Simulation summary

With PBEsol on HSE06 geometries, we obtain for the complex formed by vanadium on the Si site and Cl on the C site in 4H-SiC in P63mc, hexagonal (4H polytype, charge +2, spin 1, on the quasi-cubic site of C and the quasi-cubic site of Si, about C3v symmetry, nucleus: Si with 4 C at 1.84 to 1.91 Å, 3.17 Å from the atom with the most spin, mean of 6 alike) (remark: the isotropic part lacks core polarization) a ²⁹Si isotropic hf coupling (Axx + Ayy + Azz)/3 of -5.49 MHz and a b(²⁹Si) (A∥ = a + 2b) of -0.45 MHz.